Simulation summary

We ran HSE06 on r2SCAN geometries on a Zn atom (neighbours O at 1.85, 1.90 and 2.00 Å; nearest metal Zn at 3.00 Å; 2.04 Å from the defect) at an O vacancy (charge +2; the missing O was bonded to 1 Ga and 2 Zn; nearest metals Zn at 2.0 Å, Zn at 2.0 Å, Ga at 2.6 Å, Ga at 2.9 Å and In at 3.7 Å) in am-InGaZnO4 (remark: such values missed their lab check; a learned potential made the glass; includes a lasting rearrangement of the glass) and found that its zinc-67 quadrupolar coupling C_Q is 49.1 MHz and its EFG asymmetry parameter η is 0.62.